Simulation summary

Compound & Symmetry & System & Functional & Volume per atom [Å³ per atom] \\
\hline
In2TiLi & P4/mmm, #123 & - & r²SCAN & 18.6 \\
PbIr5LaB2 & R-3m, #166 & ISPIN = 1 & r²SCAN & 15.7 \\
HfFe2LuO6 & P2_1, #4 & - & r2SCAN+U & 11.3 \\
InMnLi2 & F-43m, #216 & - & r²SCAN & 17.5 \\